Calculated properties

crystal & space group & theory & result \\
\hline
Y$_5$Rh$_2$Ga & I4/mcm & r²SCAN & states at the Fermi level 0.83 per eV per atom \\
LaY$_2$Pt$_4$ & Immm & r²SCAN & unscreened plasma energy of free electrons 3.51 eV; least unscreened plasma energy over polarisations 3.00 eV; lowest plasmon 11.17 eV; sunlight absorbed by an opaque piece 48 %; daylight through a 10 nm film 26 %; width of hyperbolic range 0.00 eV \\